Q: What does HISS give for a silicon vacancy near the interface between SiO2 and Si0.75Ge0.25(110) strained to the Si lattice (8.7 Å into the Si0.75Ge0.25 from interface 1, at a site bonded to 4 Si) (remark: one site in one model; a nearby site is lower; a lower state of another sort isn't counted; not converged with the cell's size; the same calculation in HSE06 missed its lab check)?
A: The Et − Ev (+1/0), Si0.75Ge0.25 is 0.00 eV.